Calculated properties

Y4ZnTe3 in Pm-3m
functional: r2SCAN+rVV10, for the best-conducting or the mean polarisation
remark: above a zero of ε1 at 1.96 eV that is too damped to count
energy of the lowest plasmon for the best-conducting or the mean polarisation: 15.22 eV

Ba3Al3N5 in P-1
functional: r²SCAN
bulk modulus: 102 GPa

MoGa12 in Im-3m
functional: isotropic Eliashberg theory in r2SCAN
superconducting temperature by isotropic Eliashberg theory in r2SCAN, with any correction for spin-orbit coupling: 0.0 K

NbSeSCl2 in C2/m
functional: r2SCAN+rVV10
energy of formation: -1.22 eV/atom